Within HSE, Ti₄SiC₂S(11-20) surface in No. 187 (film thickness 4.6 Å) is found to have a WF of 3.60 eV.
Within r²SCAN, a neutral Sc-on-Al antisite (ScAl) in AlScY₂N₄ in No. 82 (40-atom host supercell, chemical potentials taken from the elemental phases) is found to have a ΔE_f of -1.05 eV.
Within HSE, the neutral Sb vacancy (VSb) in Ga₂Nb₅Sb in No. 140 (32-atom simulation cell) is found to have an average DOS within approximately ±0.4 eV of the Fermi level of 0.435 states/eV per atom.
Sn₂AuNi(100) surface in No. 59 (film thickness 3.8 Å) was studied in LDA (remark: doubtful: it includes the strain energy of another functional's geometry), where its surface energy σ equals 0.91 J m-2.
Within r²SCAN, In substituting for Au in Pt2Au2Cu3 in P-1 (1 in 8) is found to have a lattice parameter a of 2.802 Å, a cell length b of 6.048 Å, a c of 6.684 Å, a mean dopant-site bond length (CN = 12) of 2.773 Å and a ΔV/V (per-atom volumes) of 0.552 %.
Zn6S5Se in P31m was studied in DD-r2SCANH, where its calculated largest energy gap near the Fermi level equals 3.788 eV and its calculated energy gap between occupied and unoccupied states equals 3.788 eV.
Al₃As₂Sb(100) surface in No. 31 (film thickness 12.4 Å) was studied in GGA-PBEsol, where its surface energy σ equals 0.69 J m-2.
W₅Ta₃(110) surface in No. 123 (film thickness 11.3 Å) was studied in r2SCAN+SOC, where its WF equals 4.83 eV.